DFT results

compound; case; method; remark; result
F in place of O at the 180° domain wall on (010) in polar orthorhombic (Pca21) HfO2; with the tetragonal pattern reversed and the polar layers in register, which is locally Pbca, charge +1, defect at (0.25, 0.25, 0.25) of the non-polar parent's cell, 4-fold O site, one defect per 53 Å² of wall, wall moving with oxygen crossing the cation plane; r2SCAN on r2SCAN+rVV10 geometries; "not checked against measurements; uncorrected for its images' field, which can attract the wall"; "activation energy for the domain wall to step through the defect (easier direction) 0.957 eV; harder-direction activation barrier for a domain-wall step across the defect 0.989 eV; overall energy barrier for the domain wall to pass the defect, easier direction 1.005 eV; overall barrier to wall passage through the defect, higher-barrier direction 1.005 eV"
magnesium–oxygen vacancy pair (Mg on the Ti site) located at the 180° (100) domain boundary in tetragonal BaTiO₃; coherently strained to SrTiO₃ in the ab plane, complex in the 0 charge state occupying (0.5, 0.5, 0.5) and (0.5, 0.5, 0) of the nonpolar parent structure, one every 65 Å² of wall, wall moves with no bowing or kinks allowed; r2SCAN+rVV10; "not checked against measurements; the defect partly reverses its neighbours"; "activation energy for the domain wall to step through the defect (easier direction) 0.119 eV; harder-direction activation barrier for a domain-wall step across the defect 0.127 eV; overall energy barrier for the domain wall to pass the defect, easier direction 0.324 eV; overall barrier to wall passage through the defect, higher-barrier direction 0.356 eV"
Y substituting for Al at the 180° domain wall on (21-30) in wurtzite AlN; IDB* with kinks every 2½ cells, wall stepping by motion of these kinks, +4% biaxial strain perpendicular to the polar axis, charge state 0, one defect per 83 Å² of wall area; PBEsol on r2SCAN+rVV10 geometries; not checked against measurements; "activation energy for the domain wall to step through the defect (easier direction) 0.413 eV; harder-direction activation barrier for a domain-wall step across the defect 0.429 eV; overall energy barrier for the domain wall to pass the defect, easier direction 0.771 eV; overall barrier to wall passage through the defect, higher-barrier direction 0.808 eV; clean-wall barrier for an equal wall area 0.581 eV"
Sc substituting for Al at the 180° domain wall on (10-10) in wurtzite AlN; zigzag IDB* held planar during migration, +4% biaxial strain normal to the polar axis, one defect in charge state 0 per 94 Å² of boundary; PBEsol on r2SCAN+rVV10 geometries; not checked against measurements; "activation energy for the domain wall to step through the defect (easier direction) 1.623 eV; harder-direction activation barrier for a domain-wall step across the defect 1.791 eV; overall energy barrier for the domain wall to pass the defect, easier direction 1.926 eV; overall barrier to wall passage through the defect, higher-barrier direction 1.932 eV; clean-wall barrier for an equal wall area 1.765 eV"
Ag_Li at the 180° (11-20) DW in R3c-LiNbO₃; on the Y wall with the defect in charge state 0 at (0.25, 0.25, 0.25) of the paraelectric parent's rhombohedral cell, one defect every 82 Å² of wall; PBEsol on r2SCAN+rVV10 geometries; not checked against measurements; "activation energy for the domain wall to step through the defect (easier direction) 0.049 eV; harder-direction activation barrier for a domain-wall step across the defect 0.140 eV; overall energy barrier for the domain wall to pass the defect, easier direction 0.272 eV; overall barrier to wall passage through the defect, higher-barrier direction 0.273 eV; clean-wall barrier for an equal wall area 0.172 eV"
Y in place of Hf at the 180° domain wall on (100) in polar orthorhombic (Pca21) HfO2; with the tetragonal pattern kept and the polar layers in register, charge -1, defect at (0.5, 0, 0.5) of the non-polar parent's cell, one defect per 51 Å² of wall, wall moving with oxygen staying in its cation tetrahedron; LDA on r2SCAN+rVV10 geometries; "not checked against measurements; the fixed cell favours places midway through a step; depends on the cell's width; uncorrected for its images' field, which can attract the wall"; "activation energy for the domain wall to step through the defect (easier direction) 0.262 eV; harder-direction activation barrier for a domain-wall step across the defect 0.265 eV; overall energy barrier for the domain wall to pass the defect, easier direction 0.354 eV; overall barrier to wall passage through the defect, higher-barrier direction 0.356 eV"
substitutional Yb_Hf defect at the (010) 180° domain wall of Pca2_1 Hf₀.₅Zr₀.₅O₂; tetragonal distortion in antiphase across a Pbca-like boundary, polar layers not offset, cation planes alternating along the c axis, net charge -1, defect at nonpolar parent coordinates (0, 0, 0), 53 Å² of boundary per defect, boundary motion with O traversing the cation plane; r2SCAN on r2SCAN+rVV10 geometries; "not checked against measurements; uncorrected for its images' field, which can attract the wall"; "activation energy for the domain wall to step through the defect (easier direction) 0.880 eV; harder-direction activation barrier for a domain-wall step across the defect 0.904 eV; overall energy barrier for the domain wall to pass the defect, easier direction 0.880 eV; overall barrier to wall passage through the defect, higher-barrier direction 0.904 eV"
Sc in place of Ti at the 180° domain wall on (100) in tetragonal PbTiO3; with a and b clamped to SrTiO3, charge -1, defect at (0.5, 0.5, 0.5) of the non-polar parent's cell, one defect per 65 Å² of wall, wall moving held flat; PBEsol on r2SCAN+rVV10 geometries; "not checked against measurements; uncorrected for its images' field, which can attract the wall"; "activation energy for the domain wall to step through the defect (easier direction) 0.195 eV; harder-direction activation barrier for a domain-wall step across the defect 0.196 eV; overall energy barrier for the domain wall to pass the defect, easier direction 0.409 eV; overall barrier to wall passage through the defect, higher-barrier direction 0.409 eV"
C in place of N at the 180° domain wall on (10-10) in wurtzite AlN; the zigzag inversion boundary IDB*, at -2% biaxial strain across the polar axis, charge -1, one defect per 92 Å² of wall, wall moving held flat; r2SCAN+rVV10; "not checked against measurements; uncorrected for its images' field, which can attract the wall"; "activation energy for the domain wall to step through the defect (easier direction) 3.579 eV; harder-direction activation barrier for a domain-wall step across the defect 3.748 eV; overall energy barrier for the domain wall to pass the defect, easier direction 3.886 eV; overall barrier to wall passage through the defect, higher-barrier direction 3.909 eV"
substitutional Gd_Zr defect at the (100) 180° domain wall of Pca2_1 ZrO₂; with the tetragonal pattern reversed and the polar layers in register, charge -1, defect at (0, 0, 0) of the non-polar parent's cell, one defect per 51 Å² of wall, wall moving with oxygen crossing the cation plane; LDA on r2SCAN+rVV10 geometries; "not checked against measurements; uncorrected for its images' field, which can attract the wall"; "activation energy for the domain wall to step through the defect (easier direction) 0.020 eV; harder-direction activation barrier for a domain-wall step across the defect 0.175 eV; overall energy barrier for the domain wall to pass the defect, easier direction 0.291 eV; overall barrier to wall passage through the defect, higher-barrier direction 0.294 eV"
Hf in place of Al at the 180° domain wall on (10-10) in wurtzite AlN; the zigzag inversion boundary IDB*, at -2% biaxial strain across the polar axis, charge +1, one defect per 92 Å² of wall, wall moving held flat; LDA on r2SCAN+rVV10 geometries; "not checked against measurements; uncorrected for its images' field, which can attract the wall"; "activation energy for the domain wall to step through the defect (easier direction) 3.376 eV; harder-direction activation barrier for a domain-wall step across the defect 3.498 eV; overall energy barrier for the domain wall to pass the defect, easier direction 3.764 eV; overall barrier to wall passage through the defect, higher-barrier direction 3.773 eV"
substitutional Y_Zr defect at the (010) 180° domain wall of Pca2_1 ZrO₂; defect at (0, 0, 0) of the nonpolar prototype cell, charge state -1, one per 54 Å² of a wall that preserves the tetragonal pattern and polar-layer registry and moves with each O staying in its cation tetrahedron; PBEsol on r2SCAN+rVV10 geometries; "not checked against measurements; uncorrected for its images' field, which can attract the wall"; "activation energy for the domain wall to step through the defect (easier direction) 0.092 eV; harder-direction activation barrier for a domain-wall step across the defect 0.233 eV; overall energy barrier for the domain wall to pass the defect, easier direction 0.269 eV; overall barrier to wall passage through the defect, higher-barrier direction 0.309 eV"